Crystal  Symmetry  Case  Functional  Theoretical energy gap [eV]  lab value
Li2BiSbSe4  P2/m  with the lattice vectors of Li2BiSbS4  HISS+SOC  0.68  -
zinc blende ZnSe  -  -  hybrid DFT (HSE06)  2.42  band gap = 2.7 eV (bulk)
K2AcLaS4  P2/m  -  DD-r2SCANH  4.47  -
Ti6NbMoC4  R3m  -  DFT (r2SCAN)  0.00  -
hR24-WB3  R-3m  -  hybrid DFT (HSE06)  0.00  -
ordered CsNa0.5Li0.5Te0.25Se0.75  Fmm2  4.5 GPa  WC  2.33  -
Ti3NiPd2Ge3  Amm2  -  r2SCAN-L  0.00  -
MgZn5S3Se3  P3m1  -  r2SCANh  2.69  -
LN-type ZnTiO3  -  biaxially strained by -1.5% in the (0001) plane  hybrid DFT (HSE06)  4.54  unstrained ZnTiO3 (R-3): band gap = 3.06 eV
LaAuSi  I-4m2  -  vdW-DF2  0.00  -
Li2CdI4  P-42m  biaxially strained by +2.4% in the (001) plane  hybrid DFT (HSE06)  3.65  -
TiNbVW  F-43m  biaxially strained by -0.75% in the (001) plane  optB88-vdW  0.00  -